DFT results

formula; symmetry; system; theory; remark; result
C2H6S2; P212121; +4.5% shear strain between [100] and [010]; PBEsol+D3; -; hole effective mass (harmonic mean over directions) 3.876 m_0
TiSi3O8; P2/m, no. 10; -; revTPSS; -; hole effective mass (harmonic mean over directions) 1.567 m_0
Ga4Al2AsSb5; C2, no. 5; -1% biaxial strain in the (001) plane; DFT-r2SCAN; -; "hole effective mass (harmonic mean over directions) 0.151 m_0; energy relative to the unstrained structure 2.035 meV per atom; average in-plane stress (tensile positive) -1.139 GPa"
lutetium sesquisulfide; Pnma, no. 62; +2% uniaxial strain along [001], other dimensions held; DFT-PBEsol; -; "hole effective mass (harmonic mean over directions) 0.511 m_0; energy relative to the unstrained structure 2.504 meV per atom; uniaxial stress (tension positive) 2.253 GPa"
Mg4ZnSSe4; P1; -2% uniaxial strain along [001]; BLYP; -; hole effective mass (harmonic mean over directions) 0.554 m_0
discandium trisulfide; Fddd, no. 70; -; DFT-r2SCAN; -; hole effective mass (harmonic mean over directions) 0.483 m_0
CTe2; Pbcn; +1.6% biaxial strain in the (001) plane, other dimensions held; r2SCAN+D3(BJ); -; "hole effective mass (harmonic mean over directions) 0.526 m_0; energy relative to the unstrained structure 0.868 meV per atom; average in-plane stress (tensile positive) 0.240 GPa"
CCl3F3Sn; C2/m, no. 12; -; r2SCAN+rVV10+SOC; doubtful; hole effective mass (harmonic mean over directions) 3.007 m_0